Simulation summary

## tetragonal Ag3ScGa2Se6 (I-4)
DFT-PBEsol results
volume: 25.1 Å³/atom

## trigonal HfTaGaC (P-3m1)
MS1 results
volume: 15.0 Å³/atom